First-principles data

[r²SCAN ΔSCF on r²SCAN+rVV10 geometries] (0001)-oriented wurtzite-phase ZnO, surface-hydroxylated to 5.6 bridging OH groups/nm², surface O atom (bonded to H and 2 Zn; donating an H bond to O; 0.2 Å above the adsorbate-free surface's top heavy atom) beside reacted EtOH (split into C2H5O (on Zn) and H (on O)), coverage 0.92 per nm² (remark: the slab has an unscreened polarization field; other products may be lower): final-state relaxation term in BE(O 1s) − BE(substrate O 1s) = 0.89 eV